Computed values

DFT-HSE06 gives tetragonal ZnSnAs2(100) on cubic Ge(100), lattice match 3 (remark: this method missed its lab check) a valence offset (film less substrate) of -0.28 eV and a conduction offset (film less substrate) of -0.33 eV.

r2SCAN with HSE06 band edges gives a Ni2B contact to AlGaSb2(001) (remark: this method failed its lab check) an electron barrier of 0.60 eV and a hole barrier of 0.25 eV.